Calculated properties

Task: estimate the optB88-vdW//r²SCAN+rVV10 result for the reaction AlHMe2 → AlHMe* + Me* (AlHMe2 = hydridodimethylaluminium) at a full inhibitor layer of aniline (bound by aniline → C6H6N* + ½ H2; 5.4 per nm²) on bare Cu(111) (1.48 nm² cell) (remark: not checked against measurements; an inhibitor lifts off the surface, over an unknown barrier; from a constrained structure, not a true saddle; includes a rearrangement of the surface; other bonds change too; the inhibitors move aside, over an unknown barrier; the top may be a constrained point on the way into the layer).
Answer: apparent barrier (transition state vs. separated reactants) 0.28 eV and shift of the transition-state energy by the inhibitor, inhibited less uninhibited surface, each at its best site 1.03 eV